Calculated properties

| formula | symmetry | case | method | result | measured |
|---|---|---|---|---|---|
| NbAs2 | C2/m | started as C2 | DFT-r2SCAN | θ$_{D}$^el 453.2 K | - |
| CsPdO6Br | P312 | - | SevenNet-l3i5 (machine-learned potential) | arithmetic mean of the Voigt and Reuss shear moduli 16.94 GPa; E$_{VRH}$ 45.11 GPa; C$_{11}$ 115.8 GPa; C$_{12}$ 62.98 GPa; C$_{13}$ 16.31 GPa; C$_{33}$ 45.49 GPa | - |
| Y$_{2}$SnTe$_{4}$ | Cm | pressure: 1 GPa | DFT-PBEsol | atomic volume 32 Å^3/atom | - |
| CdPb$_{4}$Se$_{5}$ | I4/mmm | lattice fixed to that of CdSn$_{4}$Se$_{5}$ | DFT-PBEsol | mean nearest-neighbor separation 2.859 Å; average of the 6 shortest interatomic distances from the Pb site 2.966 Å | - |
| BiHfO6Sr2 | P21/c | - | MACE-MPA-0 (machine-learned potential) | E$_{f}$ -2.8 eV per atom | - |
| akimotoite (MgSiO$_{3}$) | R$\bar{3}$ | +1.5% isotropic strain within the (11$\bar{2}$0) plane | HSE06+BSE | reflectance R at λ = 589 nm 8.102 %; index of refraction at 589 nm 1.796; index of refraction at 193 nm 2.101; imaginary refractive index (193 nm) 0.000 | unstrained MgSiO3 (clinoenstatite): refractive index = 1.654 (at 589 nm, single listed index) |
| LaCr4Se8 | R-3m | spins ferromagnetic | DFT-r2SCAN | unit-cell edge length a 7.294 Å; length of lattice vector c 20.72 Å; density 5.108 g/cc; mean nearest-neighbor separation 2.552 Å | - |
| Sr2CaNbO6 | C2/m | - | rev-vdW-DF2 | average DOS within approximately ±0.2 eV of the Fermi level 1.135 states/eV per atom | - |